a 3-atom Mg cluster on Al(111) (lowest heaped or upright form) was studied in r2SCAN+rVV10 (remark: the program warned about an electronic state), where its minimum Mg-Mg interatomic distance in the cluster equals 2.96 angstrom, its nearest-neighbor distance to a surface Al atom equals 2.84 angstrom, its Hirshfeld-partitioned net spin moment on the supported cluster equals 0.4 Bohr magnetons and its cluster adhesion energy referenced to the unrelaxed gas-phase cluster in its supported shape (positive means bound) equals 1.91 eV.

Mg2 cluster on Mo(110) (most stable of the structures adsorbed flat) was studied in r2SCAN+rVV10, where its minimum Mg-Mg interatomic distance in the cluster equals 3.26 angstrom, its nearest-neighbor distance to a surface Mo atom equals 2.76 angstrom, its net Bader charge of the cluster equals 2.16 e, its Hirshfeld-partitioned net spin moment on the supported cluster equals 0.0 Bohr magnetons and its cluster adhesion energy referenced to the unrelaxed gas-phase cluster in its supported shape (positive means bound) equals 4.59 eV.

Mg_2 on Si(111) terminated with 1 ML CH3, counted as one CH3 per top Si atom (lowest-energy 3D or upright configuration) was studied in r2SCAN+rVV10, where its minimum Mg-Mg interatomic distance in the cluster equals 3.53 angstrom, its nearest-neighbor distance to a surface H atom equals 3.59 angstrom, its net Bader charge of the cluster equals 0.05 e, its Hirshfeld-partitioned net spin moment on the supported cluster equals 0.0 Bohr magnetons and its cluster adhesion energy referenced to the unrelaxed gas-phase cluster in its supported shape (positive means bound) equals 0.13 eV.